DFT results

HSE06 on r2SCAN+rVV10 geometries gives Ca-doped wurtzite ZnO with Ca on 25% of cation sites ((0001) layer biaxially strained by +2%, one Zn36Ca12O48 quasirandom cell, no configurational averaging) (remark: this method missed its lab check) a calculated band gap (counting any defect levels) of 3.10 eV. PBE0-D3(BJ)//ωB97X-D3(BJ) predicts that the gas-phase ion-pair formation e⁻ + Ir(NMe2)2 → Ir(NMe2)⁻ + NMe2⁺ (rearranged) + e⁻ (remark: not checked against measurements) has a thermochemical threshold energy at 0 K of 8.41 eV. r2SCAN+rVV10 gives Ba,Mo-codoped polar orthorhombic ZrO2 (Pca2₁) with 3.12% Ba and 3.12% Mo on the cation sites (cell and ions relaxed to zero stress, single Zr30BaMoO64 SQS cell, single-domain state, 1 along the long axis, 3 along P measured from the fluorite phase) (remark: not checked against measurements) an elastic constant C11 of 290 GPa, an elastic constant C22 of 353 GPa, an elastic constant C33 of 331 GPa, an elastic constant C23 of 121 GPa, an elastic constant C13 of 80 GPa and an elastic constant C12 of 115 GPa. r²SCAN gives a Ga atom (bonded to 4 O and 1 H; to 4 O without the defect; 2.16 Å from the defect) at interstitial H (charge -1; as H on metal; nearest metals Ga at 1.8 Å, In at 1.9 Å, Ga at 2.2 Å, Ga at 3.2 Å and Ga at 3.3 Å) in a-In–Ga–Zn–O with cation ratio In:Ga:Zn = 1:4:1 (remark: such values missed their lab check; a learned potential made the glass; usually not the lowest form at this charge; includes a lasting rearrangement of the glass) a quadrupole coupling C_Q of ⁷¹Ga of -11.0 MHz and a field-gradient asymmetry η of 0.70. r²SCAN predicts that silver at the coincidence-lattice interface of rhodium (111) with the tantalum-terminated (0001) face of WC-type TaN (1 solute per 1.00 nm², 16:13 surface unit cell match, twist angle 13.9°, TaN strain 1.5% and 1.5%) (remark: not checked against measurements; an idealized interface, with no sites tried inside the TaN) has a segregation energy from a substitutional site in bulk Rh (negative if bound) (most stable site) of -0.38 eV. r2SCAN+rVV10 on r2SCAN geometries predicts that Ge interstitial in a-Ta2O5 (net charge +4, Fermi energy at midgap, cell average over ground-state sites) (remark: not checked against measurements; a learned potential made the glass) has a solution energy (against bulk Ge) of -1.43 eV and a solution energy (against a free Ge atom) of -5.49 eV. r2SCAN+rVV10//rev-vdW-DF2 gives C2H5 adsorbed on the (0001) surface of ruthenium precovered with 1.3 cod per nm² (1.59 nm² cell, cod: 1,5-cyclooctadiene) (remark: the same calculation in rev-vdW-DF2 missed its lab check on clean surfaces; the clean surface's cell may differ in width) a change in adsorption energy from the clean surface (positive if weaker) of 0.23 eV. rev-vdW-DF2 predicts that the band of the Ir-H stretch of IrH bonded to 9 Ir (one mode per cell) at the reacting site after the step GeH4 → GeH3* + H* on clean (111) surface of iridium (slab model with a cell area of 1.0 nm²) (remark: not checked against measurements; the product may have lower forms) has an infrared intensity (per cell, field normal to the surface) of 0.3 km/mol.